Q: What does DFT-PBE give for rhombohedral CrV3Te6 in No. 148?
A: The density of electronic states g(E) within roughly 0.4 eV on either side of the Fermi level is 0.727 states/eV per atom, the spin polarization around the Fermi energy is 75.60 % and the largest single-site spin moment (m_max) is 3.098 Bohr magnetons.

Task: estimate the rSCAN result for Hf substituting for Ti in rock-salt TiN in Fm-3m (1 in 16).
Answer: density of electronic states g(E) within roughly 0.4 eV on either side of the Fermi level 0.396 states/eV per atom

Q: What does SCAN give for tetragonal RuTiSr2O6 in No. 87?
A: The density of electronic states g(E) within roughly 0.4 eV on either side of the Fermi level is 0.197 states/eV per atom, the spin polarization around the Fermi energy is -96.41 % and the largest single-site spin moment (m_max) is 1.414 Bohr magnetons.

Task: estimate the DFT-PBEsol result for Ti2GaC MAX phase in P63/mmc.
Answer: density of electronic states g(E) within roughly 0.4 eV on either side of the Fermi level 0.382 states/eV per atom

Q: What does DFT-PBE give for the O_N defect (site 4 of 4) in monoclinic Mo7WN8 in No. 10 (O doping level: 6.25%)?
A: The density of electronic states g(E) within roughly 0.4 eV on either side of the Fermi level is 0.474 states/eV per atom.

Q: What does DFT (LDA) give for hexagonal InTi2N in No. 194?
A: The density of electronic states g(E) within roughly 0.4 eV on either side of the Fermi level is 0.520 states/eV per atom.

Q: What does PBE+D3(BJ) give for the V_S^0 defect (site 1 of 7) in monoclinic W3NbS7Se in No. 6 (supercell of 24 atoms)?
A: The density of electronic states g(E) within roughly 0.4 eV on either side of the Fermi level is 0.255 states/eV per atom.

Q: What does DFT-PBEsol give for tetragonal Nb4Ca2SrBaO12 in No. 107?
A: The density of electronic states g(E) within roughly 0.4 eV on either side of the Fermi level is 0.241 states/eV per atom.

Q: What does vdW-DF give for a neutral H interstitial in epsilon-Ti2N in P42/mnm (24-atom cell)?
A: The density of electronic states g(E) within roughly 0.4 eV on either side of the Fermi level is 0.480 states/eV per atom.

Q: What does DFT (r2SCAN) give for the Pb_Ti defect (site 2 of 2) in monoclinic TiHfN2 in No. 10 (1 out of 6)?
A: The density of electronic states g(E) within roughly 0.4 eV on either side of the Fermi level is 0.362 states/eV per atom.

Q: What does DFT-PBEsol give for hexagonal AlV in No. 187?
A: The density of electronic states g(E) within roughly 0.4 eV on either side of the Fermi level is 0.793 states/eV per atom.

Q: What does DFT-PBEsol give for the V_Al^0 defect (4-fold site) in rhombohedral Al4CuPt in No. 166 (supercell of 24 atoms)?
A: The density of electronic states g(E) within roughly 0.4 eV on either side of the Fermi level is 0.332 states/eV per atom.

Q: What does DFT (LDA) give for ZrTiSi2 in P21/m?
A: The density of electronic states g(E) within roughly 0.4 eV on either side of the Fermi level is 0.392 states/eV per atom.

Q: What does DFT-PBE give for monoclinic PdIrTi2Si4 in No. 6?
A: The density of electronic states g(E) within roughly 0.4 eV on either side of the Fermi level is 0.591 states/eV per atom.

Q: What does rev-vdW-DF2 give for tetragonal PbSn2La in No. 123?
A: The density of electronic states g(E) within roughly 0.4 eV on either side of the Fermi level is 0.537 states/eV per atom, the G_VRH is 21.27 GPa, the VRH Young's modulus is 55.92 GPa, the max. Γ phonon freq. (computed cell) is 127.7 cm^-1, the energy of mixing ΔE_mix (reference states: LaPb3 and LaSn3, both in space group Pm-3m) is 2.642 meV/atom and the Poisson's ratio (Voigt–Reuss–Hill average) is 0.315.

Task: estimate the rev-vdW-DF2 result for cubic BiRh2 in No. 225.
Answer: density of electronic states g(E) within roughly 0.4 eV on either side of the Fermi level 0.507 states/eV per atom

Task: estimate the DFT-PBE result for Cl substituting for N in ZrMoN2 in P-6m2 (1 in 18).
Answer: density of electronic states g(E) within roughly 0.4 eV on either side of the Fermi level 0.484 states/eV per atom

Task: estimate the DFT-PBEsol result for the Al_Sn defect in trigonal SnGe6Si in No. 156 (1 out of 4) (remark: doubtful).
Answer: density of electronic states g(E) within roughly 0.4 eV on either side of the Fermi level 0.090 states/eV per atom

Task: estimate the DFT-PBEsol result for the P_N defect (site 2 of 3) in rhombohedral Ti4HfN5 in No. 166 (1 out of 20).
Answer: density of electronic states g(E) within roughly 0.4 eV on either side of the Fermi level 0.390 states/eV per atom

Task: estimate the DFT-PBE result for the Zr_Ta defect (3-fold site) in hexagonal NbTa2N3 in No. 174 (Zr doping level: 16.7%).
Answer: density of electronic states g(E) within roughly 0.4 eV on either side of the Fermi level 0.118 states/eV per atom

Q: What does DFT (LDA) give for N substituting for Se in ZrSeTe in P-3m1 (1 in 8)?
A: The density of electronic states g(E) within roughly 0.4 eV on either side of the Fermi level is 0.272 states/eV per atom.

Q: What does DFT-PBE give for fcc Pd (remark: doubtful)?
A: The density of electronic states g(E) within roughly 0.4 eV on either side of the Fermi level is 1.679 states/eV per atom.

Task: estimate the DFT (LDA) result for hexagonal RhRu3 in No. 187 (-0.5% biaxial strain in the (0001) plane).
Answer: density of electronic states g(E) within roughly 0.4 eV on either side of the Fermi level 0.972 states/eV per atom

Task: estimate the DFT (LDA) result for the Li_i^0 defect in trigonal Mo4S4SeTe3 in No. 156 (supercell of 36 atoms) (remark: doubtful).
Answer: density of electronic states g(E) within roughly 0.4 eV on either side of the Fermi level 0.159 states/eV per atom